Computed values

crystal  space group  case  method  remark  result
baddeleyite (ZrO$_{2}$)  -  chlorine dopant on an oxygen site neighboring a fluorine dopant on an oxygen site, charge +1, spin 1/2, on the O site with 3 Zr at a mean 2.09 Å and the O site with 3 Zr at a mean 2.09 Å, about C1 symmetry, nucleus: F with 3 Zr at 2.17 to 2.30 Å, part of the defect, 2.3 Å from the atom with the most spin  DD-PBE0 on HSE06 geometries  -  Fermi contact hyperfine constant for ¹⁹F 7.53 MHz; ¹⁹F dipolar hyperfine coupling T (A∥ = A$_{iso}$ + 2T) 16.6 MHz; spin-up minus spin-down electron count in the atom's Voronoi cell 0.038 electrons
alpha-quartz SiO$_{2}$  -  fluorine dopant on an oxygen site neighboring a zirconium dopant on a silicon site, charge 0, spin 1/2, about C1 symmetry, nucleus: F with 1 Si at 1.69 Å and 1 Zr at 2.24 Å, part of the defect, 2.24 Å from the atom with the most spin  PBEsol on HSE06 geometries  this charge is never the stable one; in a test radical the isotropic part was over 25% off the all-electron value  Fermi contact hyperfine constant for ¹⁹F 537 MHz; ¹⁹F dipolar hyperfine coupling T (A∥ = A$_{iso}$ + 2T) 122 MHz
baddeleyite-type HfO$_{2}$  -  fluorine dopant on an oxygen site neighboring a tin dopant on a hafnium site, charge 0, spin 1/2, on the O site with 3 Hf at a mean 2.08 Å, about C1 symmetry, nucleus: F with 2 Hf at 2.08 to 2.21 Å and 1 Sn at 2.34 Å, part of the defect, 2.34 Å from the atom with the most spin  DD-PBE0 on HSE06 geometries  this charge is never the stable one  Fermi contact hyperfine constant for ¹⁹F 517 MHz; ¹⁹F dipolar hyperfine coupling T (A∥ = A$_{iso}$ + 2T) 57.0 MHz; spin-up minus spin-down electron count in the atom's Voronoi cell 0.056 electrons
wurtzite GaN  P6$_{3}$mc  scandium dopant on a gallium site neighboring a fluorine interstitial defect, charge 0, spin 1/2, about Cs symmetry, nucleus: F with 1 Sc at 1.94 Å and 1 N at 2.17 Å, part of the defect, 2.17 Å from the atom with the most spin  HSE  this charge is never the stable one; in a test radical the isotropic part was over 25% off the all-electron value  Fermi contact hyperfine constant for ¹⁹F 317 MHz; ¹⁹F dipolar hyperfine coupling T (A∥ = A$_{iso}$ + 2T) 146 MHz